Calculated properties

When H_i in cubic cobalt disilicide (CoSi2) (Fm-3m, No. 225) (in equilibrium with H2 at 1 bar, compound phases excluded) is calculated with r2SCAN+rVV10 on rescaled r2SCAN geometries (remark: not checked against measurements), the base-10 logarithm of the solid solubility of hydrogen at 100 °C in atoms per matrix atom is -15.1, the base-10 logarithm of the solid solubility of hydrogen at 400 °C in atoms per matrix atom is -9.7 and the base-10 logarithm of the solid solubility of hydrogen at 800 °C in atoms per matrix atom is -7.1.